First-principles data

formula & symmetry & system & functional & remark & formation energy per atom [eV atom⁻¹] \\
\hline
ScAuSe2 & R-3m & - & DFT-r2SCAN & - & -0.98 \\
V3GaC & Pm-3m & - & TPSS & - & -0.32 \\
LaCdPTe & R-3m & - & vdW-DF & - & -0.94 \\
TaIr3 & I4/mmm & - & r²SCAN+D3(BJ) & - & -0.67 \\
TlYbF3 & Pm-3m & - & SevenNet-l3i5 (machine-learned potential) & - & -3.26 \\
SrCaSSe & R3m & - & DFT (LDA) & - & -2.34 \\
Hf2V2CN3 & Cmmm & - & PET-OMat-S (machine-learned potential) & - & -1.24 \\
In3TeSeS2 & P-1 & P-1 order with 80% unlike pairs & DFT-PBEsol & - & -0.45 \\
Mg3AuAg2 & P4/mmm & - & DFT-r2SCAN & - & -0.36 \\
TiReSe4 & P-3m1 & - & rev-vdW-DF2 & - & -0.56 \\
LuIn2BiTe4 & P2/m & - & vdW-DF-cx & - & -0.59 \\
AgPd2Zn & Fm-3m & started as I4/mmm & optB88-vdW & - & -0.28 \\
BaZnGa2Al & I-4m2 & - & BLYP & doubtful: it includes the strain energy of another functional's geometry & -0.41 \\
Mg2CdZn2S5 & I-4m2 & - & WC & - & -1.10 \\
Au3AlSbBi & P21/m & - & DFT-PBEsol & - & -0.14 \\
In2Ga2Se3Te3 & P2/m & - & rev-vdW-DF2 & - & -0.29 \\
CdPtF6 & P-31c & - & SevenNet-0 (machine-learned potential) & - & -1.65 \\
Ta5VPt2 & P-4m2 & spins ferromagnetic & DFT-HSE06 & doubtful: it includes the strain energy of another functional's geometry & -0.54 \\
Ca3RuS6 & R-3c & - & DFT-PBEsol & - & -1.18 \\
Cr2NiAg & P4/mmm & - & DFT-r2SCAN & - & 0.32 \\
Pt2VS6 & C2/m & - & r²SCAN+rVV10 & doubtful: it includes the strain energy of another functional's geometry & -0.62 \\
KSrBi & P4/nmm & - & LAK & - & -0.71 \\
K2CaMn2Te4 & Cm & - & DFT-PBEsol & - & -0.79 \\
Ca2MgO2I2 & C2/m & - & PBEsol+D3(BJ) & - & -2.47 \\